Formula & Symmetry & Case & Theory & Remark & Result \\
\hline
Cs₃ZnH₅ & I4/mcm & Al substitutional on Zn (Al(Zn)) & HSE06 & further charges may be stable & (+/0) defect level above the top of the valence band 3.10 eV; (+/0) defect level below the bottom of the conduction band 0.61 eV; (0/-) defect level above the top of the valence band 3.17 eV; (0/-) defect level below the bottom of the conduction band 0.53 eV \\
Mg₂TeS & P3m1 & Al substitutional on Mg (Al(Mg)), site 1b at 1/3 2/3 0.44 & r2SCAN+rVV10 with HSE06 band edges & - & (+/0) defect level above the top of the valence band 2.33 eV; (+/0) defect level below the bottom of the conduction band 0.07 eV \\